Within rev-vdW-DF2//r2SCAN+rVV10, the reaction Ru(tmm)(CO)3 → C7H5O3Ru* + H* (by C-H scission; Ru(tmm)(CO)3 = tricarbonyl(trimethylenemethane)ruthenium) on clean (110) surface of NiAl (0.92 nm² cell) (remark: r2SCAN+rVV10 missed its lab check on barriers; a higher saddle may lie on the way; the adsorbed molecule has a nearly broken bond) is found to have a barrier height measured from the adsorbed state of 0.80 eV.

Within optB88-vdW//r2SCAN+rVV10, the reaction Ru(C5H5)(CO)2* + H2 → RuH(CO)2* + CpH on amorphous WO3 with 4.1 OH per nm² (a model of tungsten's native oxide), carrying the product of O-H* + RuCpEt(CO)2 → O-Ru(C5H5)(CO)2* + C2H6 (1.46 nm² cell) (remark: not checked against measurements; a lower path may exist; one patch of a glass that a learned potential made; the precursor's own reaction is doubtful) is found to have a barrier height measured from the adsorbed state of 1.82 eV and a TS energy relative to separated reactants of 1.70 eV.

Within ωB97M-V//r2SCAN+rVV10, the reaction F* + Hf(MeCp)2Me(OMe) → OMe* + Hf(MeCp)2MeF (Hf(MeCp)2Me(OMe) = methoxo(methyl)bis(methylcyclopentadienyl)hafnium) on amorphous HfO₂ slab terminated by 6.7 F per nm² (1.19 nm² cell) (remark: r2SCAN+rVV10 missed its lab check on barriers; one patch of a glass that a learned potential made; the saddle may be that of another motion; the slab has a lower form) is found to have a barrier height measured from the adsorbed state of 0.96 eV and a TS energy relative to separated reactants of -1.22 eV.

Within optB88-vdW//r2SCAN+rVV10, the reaction MoCl5 → MoCl4* + Cl* at a full inhibitor layer of octylphosphonic acid (bound by OctPO3H2 → PC8H18O3* + ½ H2; 5.0 per nm²) on clean (100) surface of TiN (1.78 nm² cell) (remark: not checked against measurements; an unconfirmed saddle; the adsorbed precursor is ionized, so this holds only at about one per cell) is found to have a barrier height measured from the adsorbed state of 1.16 eV.

Within r2SCAN+rVV10, the reaction Mo(CO)6 → Mo(CO)5* + CO* on bare WC(0001) with an outermost W layer (0.88 nm² cell) (remark: this method missed its lab check on barriers; a lower path may exist) is found to have a barrier height measured from the adsorbed state of 4.77 eV and a TS energy relative to separated reactants of -0.40 eV.

The reaction N-H* + HfCp(NMe2)3 → N-Hf(C5H5)(NMe2)2* + HNMe2 (HfCp(NMe2)3 = (cyclopentadienyl)tris(dimethylamido)hafnium) on Si(100)-2×1 fully covered by H–Si–Si–NH₂ dimers with the same orientation along the row (1.18 nm² cell) was studied in HSE06-D3(BJ)//r2SCAN+rVV10 (remark: r2SCAN+rVV10 missed its lab check on barriers), where its barrier height measured from the adsorbed state equals 0.56 eV and its TS energy relative to separated reactants equals -0.26 eV.

The reaction N-H* + Y(MeCp)3 → N-Y(MeCp)2* + MeCpH (Y(MeCp)3 = tris(methylcyclopentadienyl)yttrium) on amorphous Si₃N₄ with 4.3×10¹⁴ cm⁻² NH₂ and 4.3×10¹⁴ cm⁻² NH (1.16 nm² cell) was studied in optB88-vdW//r2SCAN+rVV10 (remark: r2SCAN+rVV10 missed its lab check on barriers; its edge-sharing tetrahedra may be unusually reactive; one patch of a glass that a learned potential made; the reference surface relaxed to a lower form; the slab has a lower form), where its barrier height measured from the adsorbed state equals 1.17 eV and its TS energy relative to separated reactants equals -0.56 eV.

Within r2SCAN+rVV10, the reaction Ru(cymene)(chd·H)* + H2 → Ru(chd·H)(H2)* + cymene (with the co-reactant's H-H bond parted) on hydroxylated monoclinic ZrO2(-111), with 4.5 bridging OH per nm², carrying the product of O-H* + Ru(cymene)(chd) → O-Ru(cymene)(chd·H)* (1.33 nm² cell) (remark: not checked against measurements; a higher saddle may lie on the way; a lower path may exist; the saddle covers only part of the step) is found to have a barrier height measured from the adsorbed state of 0.70 eV and a TS energy relative to separated reactants of 0.58 eV.

Within rev-vdW-DF2//r2SCAN+rVV10, the reaction C5H7N2* + H2O → IMe + OH* at a full inhibitor layer of 1,3-dimethylimidazol-2-ylidene (bound by IMe → C5H7N2* + ½ H2; 3.4 per nm²) on W (110), bare (1.48 nm² cell) (remark: r2SCAN+rVV10 missed its lab check on layers' densities and losses; other bonds change too) is found to have a barrier height measured from the adsorbed state of 0.55 eV, a TS energy relative to separated reactants of 0.23 eV, an energy of the adsorbed products relative to the separated reactants of -0.55 eV, a net reaction energy with reactants and products at infinite separation of 0.97 eV and a desorption energy of the gaseous by-product of 1.52 eV.

Within r2SCAN+rVV10, the reaction MoO2(acac)2 → C10H13MoO6* + H* (by C-H scission, on the surface's metal atoms; MoO2(acac)2 = bis(acetylacetonato)dioxomolybdenum) on bare c-TaN(100) (distorted) (1.54 nm² cell) (remark: this method missed its lab check on barriers; a structure isn't fully relaxed; crowded by its periodic images; its electronic state is in doubt; other bonds change too; the adsorbed molecule has a nearly broken bond; the ideal slab's distortion is peculiar to this cell) is found to have a barrier height measured from the adsorbed state of 0.58 eV.

The reaction MoO2Cl2 → MoO2Cl2* (in which the surface's Ge-Ge bond parts) on H-passivated Ge(100)-2×1 with each dimer atom bonded to one H (1.28 nm² cell) was studied in rev-vdW-DF2//r2SCAN+rVV10 (remark: r2SCAN+rVV10 missed its lab check on barriers; its electronic state is in doubt), where its barrier height measured from the adsorbed state equals 1.22 eV and its TS energy relative to separated reactants equals 0.84 eV.

Within optB88-vdW//r2SCAN+rVV10, the reaction Mo(PhEt)2 → Mo(PhEt)* + PhEt* (Mo(PhEt)2 = bis(ethylbenzene)molybdenum) on bare Cu(111) (1.48 nm² cell) (remark: r2SCAN+rVV10 missed its lab check on barriers; crowded by its periodic images; the adsorbed molecule is an ion; the path was followed in a higher electronic state; the saddle covers only part of the step) is found to have a barrier height measured from the adsorbed state of 1.56 eV.